Simulation summary

VASP (PBE-MBD) run on SiHFBr2 finished: E_lattice = 35.5 kJ mol⁻¹, molar volume = 76.2 cm³/mol
r²SCAN-D4 run on system SiF2I2 finished: E_lattice = 49.1 kJ mol⁻¹, molar volume = 88.1 cm³/mol, calculated density = 3.63 g cm⁻³
r²SCAN-D4 run on system CBr2(CH3)(CN) finished: E_lattice = 61.0 kJ mol⁻¹, molar volume = 85.7 cm³/mol
VASP (PBE-MBD) run on system SnHCl(CH3)2 finished: E_lattice = 70.3 kJ mol⁻¹, molar volume = 80.0 cm³/mol
VASP (vdW-DF2) run on system CF2I2 finished: E_lattice = 66.4 kJ mol⁻¹, molar volume = 81.4 cm³/mol